Calculated properties

BiSAt in No. 11, +3% uniaxial strain parallel to [100]; LDA; lowest optical phonon at the zone centre (negative if imaginary) 34.87 cm⁻¹
CuAl in Pm-3m, +2.4% biaxial strain in the (001) plane; r2SCAN; density 5.817 g/cm³; mean distance to the nearest neighbour 2.563 Å; shortest distance from Cu to its first shell of neighbours 2.563 Å; longest distance from Cu to its first shell of neighbours 2.563 Å; strain normal to the (001) plane -4.666 %; vs observed: unstrained CuAl (η, C2/m): density 5.31 g/cm³
orthorhombic perovskite lanthanum gallate; HSE06; longest distance from Ga to its first shell of neighbours 1.986 Å
CuAl3P2Se2 in P-4m2; r2SCAN (remark: without LO-TO splitting); top optical phonon 454 cm-1
SiSe2F5 in No. 12; HSE06+D3(BJ); density of states within about 0.4 eV of the Fermi level 0.087 states/eV per atom
NiAs-type magnesium telluride; AM05; lowest optical phonon at the zone centre (negative if imaginary) 93.58 cm⁻¹; mean electronic relative permittivity 9.030; long-wavelength refractive index (mean over directions) 3.005; birefringence (extraordinary less ordinary index) 0.026
Ca2LaN2 in No. 12; r2SCAN; density of states within about 0.4 eV of the Fermi level 0.172 states/eV per atom
TaPt3Zn2 in No. 123; PBEsol; bulk modulus 216 GPa
InGaAl2N4 in P-42m, +2.4% biaxial strain in the (110) plane, other dimensions held; MN15; theoretical smallest direct gap 4.387 eV
NbNi2Al3 in P4/mmm; GAM; elastic constant C33 213.1 GPa; elastic constant C44 138.3 GPa; Poisson's ratio (Hill average) 0.251; longitudinal speed of sound in a polycrystal 6.848 km/s; transverse speed of sound in a polycrystal 3.950 km/s; elastic Debye temperature 548.4 K
Ca3MgAg2 in P4/mmm; PBEsol; resistivity times mean free path, ρλ (in the basal plane) 11.12 10⁻¹⁶ Ω m²; resistivity times mean free path, ρλ (along c) 12.18 10⁻¹⁶ Ω m²; Poisson's ratio (Hill average) 0.308; longitudinal speed of sound in a polycrystal 3.752 km/s; transverse speed of sound in a polycrystal 1.978 km/s; elastic Debye temperature 221.7 K
Ba3Ca in No. 225; PET-OMat-S (machine-learned potential); energy of formation 0.02 eV/atom
lithium tungsten oxide in No. 227; HSE06; theoretical smallest direct gap 6.258 eV
sodium thioarsenate in No. 217; PBEsol; theoretical band gap 1.41 eV
CaF2-type platinum dialuminide, sheared by +1.12% between the [001] and [110] axes; PET-MAD-S 1.6 (machine-learned potential) (remark: without LO-TO splitting); top optical phonon 285 cm-1
LaAgIn2 in No. 160; PET-OMAD-S (machine-learned potential); elastic constant C11 58.91 GPa; elastic constant C12 54.97 GPa; elastic constant C13 50.11 GPa; elastic constant C33 66.59 GPa; elastic constant C44 -1.40 GPa
Li4SrSb2 in No. 166, sheared by +4.5% between the [1-100] and [0001] axes; r2SCAN (remark: without LO-TO splitting); top optical phonon 393 cm-1
CaSc2O4 in Cmcm; r2SCAN; lowest optical phonon at the zone centre (negative if imaginary) 88.55 cm⁻¹; mean lattice thermal conductivity at 300 K 11.08 W/(m K); mean lattice thermal conductivity at 300 K with a single isotope of each element 11.14 W/(m K)
Zr2Zn2AlIn3 in Fmmm; PBEsol; longitudinal speed of sound in a polycrystal 4.972 km/s; transverse speed of sound in a polycrystal 2.921 km/s; elastic Debye temperature 362.8 K
Ba2Mg3Zn in No. 166; HSEsol (remark: without LO-TO splitting); top optical phonon 221 cm-1
ZnHg3Se4 in No. 38; LDA; volume 27.9 Å³/atom
Rb2VCl3F in No. 71; LDA (remark: not the ground state); net moment 0.43 μB/atom
Sr2PbS4 in No. 11; PET-MAD-S 1.6 (machine-learned potential); lowest optical phonon at the zone centre (negative if imaginary) -82.14 cm⁻¹
ZrPtNi4 in F-43m, at 2.5 GPa; N12; volume 12.4 Å³/atom
SrMg6Al2 in No. 123; AM05; energy of formation -0.04 eV/atom
Ge3Pb3C2 in Pmm2; HISS; density of states within about 0.2 eV of the Fermi level 0.184 states/eV per atom
Rb2AuCuTe2 in No. 187; vdW-DF (remark: doubtful: it includes the strain energy of another functional's geometry); energy of formation -0.66 eV/atom
CuGeAsTe in R3m; vdW-DF3-opt2; theoretical band gap 0.00 eV
K4Cu4SeS3 in No. 44; HSE06; lowest optical phonon at the zone centre (negative if imaginary) 57.57 cm⁻¹
Mg2HgZn2Se5 in No. 160; PBEsol; volume 25.1 Å³/atom
TiPtSSe3 in P3m1; r2SCAN+rVV10; volume 21.2 Å³/atom
CuBr3 in R-3m, on the lattice of AgBr3; PET-OMAD-S (machine-learned potential) (remark: without LO-TO splitting); top optical phonon 151 cm-1